First-principles data

HSE03 gives Pb substituting for Ti in Ti3AlC in R-3m (1 in 21) a DOS near E_F (about ±0.4 eV) of 0.558 states/eV per atom.
DFT-r2SCAN predicts that In12 S3 Se1 in R-3m has a DOS near E_F (about ±0.4 eV) of 0.348 states/eV per atom and a mixing energy relative to In3Se and In3S in the R-3m structure of 2.629 meV/atom.